## non-crystalline In–Ga–Zn oxide with [In]:[Ga]:[Zn] = 2:1:1, O atom (bonded to 4 In; 2.79 Å from the defect) at an O vacancy with one H 2.6 Å away (charge -1; as H on metal; the missing O was bonded to 2 In and 2 Zn; the metals nearest to the vacant site are Zn at 1.6 Å, In at 1.9 Å, In at 2.1 Å, Zn at 2.5 Å and Zn at 3.5 Å)
r²SCAN results
remark: such values missed their lab check; a learned potential made the glass; metals trap two of the electrons, and in HSE06 such forms are almost never as stable as charge +1
¹⁷O quadrupolar coupling constant C_Q: 2.29 MHz
electric field gradient asymmetry parameter: 0.76

## non-crystalline In–Ga–Zn oxide with [In]:[Ga]:[Zn] = 1:3:2, O atom (bonded to 1 In and 2 Ga; 3.74 Å from the defect) (the higher in coupling of 2 such) at interstitial H (charge +1; as a hydroxyl; nearest metals Ga at 2.4 Å, In at 2.5 Å, In at 2.5 Å, Zn at 2.7 Å and Ga at 2.9 Å)
HSE06 on r2SCAN geometries results
remark: such values missed their lab check; a learned potential made the glass
¹⁷O quadrupolar coupling constant C_Q: 6.05 MHz

## non-crystalline In–Ga–Zn oxide with [In]:[Ga]:[Zn] = 2:3:1, O atom (bonded to 1 In and 2 Ga; 3.34 Å from the defect) at interstitial H (charge -1; as a hydroxyl; nearest metals In at 2.3 Å, Ga at 2.5 Å, Ga at 2.6 Å, Ga at 2.7 Å and Zn at 3.0 Å)
r²SCAN results
remark: such values missed their lab check; a learned potential made the glass; metals trap two of the electrons, and in HSE06 such forms are almost never as stable as charge +1; includes a lasting rearrangement of the glass
¹⁷O quadrupolar coupling constant C_Q: 4.89 MHz
electric field gradient asymmetry parameter: 0.54

## amorphous In-Ga-O with In:Ga = 1:5, O atom (bonded to 3 Ga; 3.46 Å from the defect) at interstitial H (charge +1; as a hydroxyl; nearest metals Ga at 2.5 Å, Ga at 2.6 Å, In at 2.8 Å, Ga at 2.8 Å and In at 2.9 Å)
LAK on r2SCAN geometries results
remark: such values missed their lab check; a learned potential made the glass
¹⁷O quadrupolar coupling constant C_Q: 3.90 MHz

## amorphous In-Ga-Zn oxide (In:Ga:Zn = 5:1:3), O atom (bonded to 2 In and 2 Zn; 2.87 Å from the defect) at interstitial H (charge +1; as a hydroxyl; nearest metals Zn at 2.4 Å, Ga at 2.4 Å, In at 2.4 Å, In at 2.5 Å and Zn at 2.6 Å)
HSE06 on r2SCAN geometries results
remark: such values missed their lab check; a learned potential made the glass
¹⁷O quadrupolar coupling constant C_Q: -0.99 MHz

## non-crystalline In–Ga–Zn oxide with [In]:[Ga]:[Zn] = 1:4:1, O atom (bonded to 3 Ga and 1 Zn; 3.95 Å from the defect) at interstitial H (charge +1; as a hydroxyl; nearest metals Ga at 2.4 Å, Zn at 2.5 Å, In at 2.6 Å, In at 2.8 Å and Zn at 3.4 Å)
LAK on r2SCAN geometries results
remark: such values missed their lab check; a learned potential made the glass
¹⁷O quadrupolar coupling constant C_Q: 3.27 MHz

## amorphous In-Zn-O with In:Zn = 2:1, O atom (bonded to 3 In and 1 Zn; 2.74 Å from the defect) at an O vacancy holding one H (charge -1; as H on metal; the missing O was bonded to 3 In; nearest metals In at 1.8 Å, In at 2.1 Å, In at 2.7 Å, In at 3.5 Å and In at 3.6 Å)
r²SCAN results
remark: such values missed their lab check; a learned potential made the glass; it may ionize in a larger cell; metals trap two of the electrons, and in HSE06 such forms are almost never as stable as charge +1
¹⁷O quadrupolar coupling constant C_Q: 3.21 MHz
electric field gradient asymmetry parameter: 0.45

## non-crystalline In–Ga–Zn oxide with [In]:[Ga]:[Zn] = 3:1:1, O atom (bonded to 1 In, 1 Ga and 2 Zn; 2.75 Å from the defect) at an O vacancy with one H 2.7 Å away (charge -1; as H on metal; the missing O was bonded to 2 In and 1 Ga; the metals nearest to the vacant site are In at 1.5 Å, Ga at 1.7 Å, In at 2.9 Å, Zn at 3.2 Å and In at 3.3 Å)
r²SCAN results
remark: such values missed their lab check; a learned potential made the glass; metals trap two of the electrons, and in HSE06 such forms are almost never as stable as charge +1; includes a lasting rearrangement of the glass
¹⁷O quadrupolar coupling constant C_Q: 3.14 MHz
electric field gradient asymmetry parameter: 0.69

## amorphous In-Zn-O with In:Zn = 1:5, O atom (bonded to 1 In and 3 Zn at 1.97 to 2.11 Å), defect-free, quenched sample 4
LAK on r2SCAN geometries results
remark: such values missed their lab check; a learned potential made the glass
¹⁷O quadrupolar coupling constant C_Q: 3.04 MHz

## amorphous In-Ga-O with In:Ga = 2:1, O atom (bonded to 2 In and 1 Ga; 3.40 Å from the defect) at interstitial H (charge +1; as a hydroxyl; nearest metals In at 2.5 Å, In at 2.6 Å, In at 2.8 Å, Ga at 2.8 Å and In at 3.1 Å)
HSE06 on r2SCAN geometries results
remark: such values missed their lab check; a learned potential made the glass
¹⁷O quadrupolar coupling constant C_Q: 5.10 MHz

## amorphous Ga-Zn oxide (Ga:Zn = 2:1), O atom (bonded to 2 Ga and 1 Zn; 3.73 Å from the defect) at an O vacancy (charge 0; the missing O was bonded to 3 Ga; nearest metals Ga at 1.6 Å, Ga at 1.7 Å, Zn at 3.4 Å, Zn at 3.4 Å and Ga at 3.5 Å)
HSE06 on r2SCAN geometries results
remark: such values missed their lab check; a learned potential made the glass; includes a lasting rearrangement of the glass
¹⁷O quadrupolar coupling constant C_Q: 4.95 MHz

## non-crystalline In–Ga–Zn oxide with [In]:[Ga]:[Zn] = 5:1:6, O atom (bonded to 2 In and 2 Zn; 3.89 Å from the defect) at an O vacancy holding one H (charge +1; as H on metal; the missing O was bonded to 3 In; nearest metals In at 2.1 Å, In at 2.3 Å, In at 2.5 Å, Zn at 3.4 Å and In at 3.5 Å)
HSE06 on r2SCAN geometries results
remark: such values missed their lab check; a learned potential made the glass
¹⁷O quadrupolar coupling constant C_Q: 6.65 MHz

## amorphous In-Ga-Zn oxide (In:Ga:Zn = 2:1:2), O atom (bonded to 2 In and 1 Zn; 3.73 Å from the defect) at interstitial H (charge -1; as a hydroxyl; nearest metals In at 2.6 Å, Zn at 2.6 Å, Zn at 2.6 Å, In at 2.7 Å and In at 2.8 Å)
HSE06 on r2SCAN geometries results
remark: such values missed their lab check; a learned potential made the glass; it may ionize in a larger cell; metals trap two of the electrons, and in HSE06 such forms are almost never as stable as charge +1
¹⁷O quadrupolar coupling constant C_Q: 3.30 MHz

## amorphous Ga-Zn oxide (Ga:Zn = 1:1), O atom (of a hydroxyl; neighbours Ga at 1.90 Å (which has 5 O), Zn at 2.02 Å (4 O); H at 0.973 Å; 0.97 Å from the defect) at interstitial H (charge +1; as a hydroxyl; nearest metals Ga at 2.4 Å, Ga at 2.4 Å, Zn at 2.5 Å, Zn at 2.6 Å and Zn at 2.9 Å)
LAK on r2SCAN geometries results
remark: such values missed their lab check; a learned potential made the glass
¹⁷O quadrupolar coupling constant C_Q: -5.88 MHz
electric field gradient asymmetry parameter: 0.75

## amorphous In-Ga-O with In:Ga = 1:2, O atom (neighbours Ga at 1.92 Å (which has 4 O), Ga at 1.95 Å (4 O), Ga at 2.03 Å (5 O), In at 2.59 Å (6 O); 3.77 Å from the defect) at interstitial H (charge -1; as H on metal; nearest metals Ga at 1.5 Å, In at 2.7 Å, Ga at 2.8 Å, Ga at 3.5 Å and Ga at 3.6 Å)
HSE06 on r2SCAN geometries results
remark: such values missed their lab check; a learned potential made the glass; usually not the lowest form at this charge; includes a lasting rearrangement of the glass
¹⁷O quadrupolar coupling constant C_Q: 4.06 MHz
electric field gradient asymmetry parameter: 0.57

## am-In2O3, O atom (bonded to 4 In; 3.28 Å from the defect) at an O vacancy (charge +2; the missing O was bonded to 4 In; nearest metals In at 2.3 Å, In at 2.5 Å, In at 2.5 Å, In at 2.7 Å and In at 3.7 Å)
LAK on r2SCAN geometries results
remark: such values missed their lab check; a learned potential made the glass; the sign means little, as η is near 1
¹⁷O quadrupolar coupling constant C_Q: -2.98 MHz